{"compound": "H4Ni2Th", "space_group": "P6/mmm", "method": "r2SCAN", "remark": "the magnetic order is undecided", "magnetic moment per atom [μB/atom]": 0.09}
{"compound": "Ni5Si3", "space_group": "Pbam", "method": "PBE", "magnetic moment per atom [μB/atom]": 0.00}
{"compound": "ordered K0.4Na2.6Bi", "space_group": "Immm", "method": "r2SCAN+rVV10", "magnetic moment per atom [μB/atom]": 0.00}
{"compound": "H6N2O3S", "space_group": "R3", "method": "r2SCAN+D4", "magnetic moment per atom [μB/atom]": 0.00}